First-principles data

According to r2SCAN+rVV10, w-AlN:B with B at 8.33% of cation sites, located in every other (0001) cation plane (supercell of Al₄₄B₄N₄₈, σij = 0 for all components) has a κ⊥ (static, perpendicular to c, fixed strain) of 8.45 and a static dielectric constant parallel to c at constant strain, ε∥^S of 9.41.
At the transition-state theory on r2SCAN+rVV10 level, MoCl5 adsorbed on a full inhibitor layer of 1,2-ethanedithiol (bound by ethanedithiol + NH2* → C2H5S2* + NH3; 3.4 per nm²) on amorphous Si₃N₄ with 4.3×10¹⁴ cm⁻² NH₂ and 4.3×10¹⁴ cm⁻² NH (1.16 nm² slab cell, gas phase at 10 Pa) (remark: not checked against measurements; one patch of a glass that a learned potential made; the reference layer relaxed to a lower form; the slab has a lower form; with estimated vibrations) shows a log₁₀ of the equilibrium fractional surface coverage of the undissociated molecule at 400 °C, reactions excluded of -6.1.
According to ωB97M-V//r2SCAN+rVV10, the ligand transfer F* + SiBr4 → Br* + SiFBr3, which hands Br to a top Hf atom (originally bonded to 5 F and 1 O) on amorphous HfO₂ film surface carrying 6.7 fluorine atoms per nm² (1.19 nm² supercell) (remark: r2SCAN+rVV10 missed its lab check on barriers; a higher saddle may lie on the way; one patch of a glass that a learned potential made; the barrier may be largely the molecule's release from another site; the surface is metastable, as it has a lower form) has an Ea from the adsorbed state of 0.86 eV, a transition state energy with respect to the separated reactants of 0.03 eV, a reverse barrier height referenced to the adsorbed products of 0.99 eV and an overall barrier height with desorption, max(Ej − Ei) for state j after state i of 0.86 eV.
According to PBEsol on HSE06 geometries, the Pd_Si–Hᵢ complex in diamond cubic silicon (charge 0, spin 1/2, about C1 symmetry, nucleus: Si with 4 Si at 2.35 to 2.36 Å, 3.85 Å from the atom with the most spin) has a site spin magnetisation (Voronoi-cell integration) of 0.026 electrons.
According to r2SCAN+rVV10, wurtzite GaN with 8.33% Ca and 8.33% Ge on the cation sublattice (stress-free, Ga₄₀Ca₄Ge₄N₄₈ SQS supercell, one configuration, monodomain) (remark: not checked against measurements) has a C11 of 316 GPa, a C12 of 127 GPa, a C13 of 103 GPa, a C33 of 336 GPa and a C44 of 82 GPa.
At the ωB97X-D3(BJ) level, gaseous SiBr(OMe)⁻ (doublet, anion of: bromo(methoxo)silicon) shows a d(Si–Br) of 2.470 angstrom, a d(Si–O) of 1.707 angstrom and a bromine–silicon–oxygen angle of 98 deg.
According to CCSD(T)//PBE0-D3(BJ), the gas-phase reaction Ti(C5Me5)(OMe)3 + H2 → Ti(C5Me5)H(OMe)2 + MeOH (remark: not checked against measurements) has an apparent enthalpy barrier of the single step at 298 K, relative to infinitely separated reactants of 130.8 kJ/mol.
At the PBEsol + a Boltzmann size-effect model level, L10 GaTi (orientation-averaged, single crystal, diffuse surface scattering (p = 0)) (remark: not checked against measurements; its bulk resistivity comes from a calculation that missed its lab check) shows a line resistivity at 295 K (5 nm CD, aspect ratio 1) of 37.6 micro-ohm cm, a line resistivity at 295 K (10 nm CD, aspect ratio 1) of 27.0 micro-ohm cm, a line resistivity at 295 K (20 nm CD, aspect ratio 1) of 21.7 micro-ohm cm and a line resistivity at 295 K (50 nm CD, aspect ratio 1) of 18.7 micro-ohm cm.
According to LDA, wurtzite AlN alloyed with La at 33.3% of the cation sites ((0001) thin film under +1% biaxial strain, one quasirandom Al₃₂La₁₆N₄₈ supercell) (remark: the same calculation in r2SCAN+rVV10 missed its lab check) has a kt² of 5.5 %.
At the GGA-PBEsol level, H solute at the bcc Mo Σ7 (321)[1̄11] STGB (with 1.08 solute atoms per square nanometre) (remark: the same calculation in r2SCAN missed its lab check) shows a most negative segregation energy among the sites, from the most stable site in bulk Mo (negative = attractive) of -0.82 eV.
At the DD-RSH-CAM level, Mg_Zn in zincite (zinc oxide) (remark: a charge may not be stable; a further charge may be stable) shows a max. stable charge state q of 2 e and a lowest stable charge state of 0.00 e.
According to HSE06, wurtzite ZnO with 2.08% uncompensated vacancies on the oxygen sublattice (supercell of Zn₄₈O₄₇, σij = 0 for all components) (remark: not checked against measurements) has a longitudinal bulk acoustic wave velocity along the c axis, open circuit of 6.29 km/s.